Simulation summary

TiRhNi$_{2}$ [I4/mmm]
functional: r²SCAN
lowest zone-center optical phonon frequency (negative if imaginary): 164.7 cm⁻¹

Mn$_{3}$Pt$_{2}$ [P4/mmm], +2% uniaxial strain along [100]
functional: PET-OMat-S (machine-learned potential)
remark: not the ground state
lowest zone-center optical phonon frequency (negative if imaginary): 44.00 cm⁻¹

NaBaTa$_{2}$O$_{6}$ [P4/mmm]
functional: SevenNet-0 (machine-learned potential)
lowest zone-center optical phonon frequency (negative if imaginary): 87.97 cm⁻¹

MgZn4S4Se [R3m]
functional: PET-OMat-S (machine-learned potential)
lowest zone-center optical phonon frequency (negative if imaginary): 42.45 cm⁻¹